Calculated properties

According to r²SCAN, the Si→C substitution at the coincident-site-lattice interface of C54 TiSi2(001) and 2H (wurtzite) AlN(000-1) with N termination (in place of Si, 3.0 Å from the interface plane, 0.79 nm² per solute atom, 4:9 surface-cell supercell match, 0.1° in-plane twist, strain of 2.5% and 1.9% applied to AlN, a < b < c) (remark: not checked against measurements; an idealized interface, with no sites tried inside the AlN; a lower, rearranged form isn't counted; the solute relaxes over 1 Å off that site) has a segregation energy from its most stable form, off the lattice sites beside an empty Si site, in bulk TiSi2 (negative if bound) of -2.05 eV.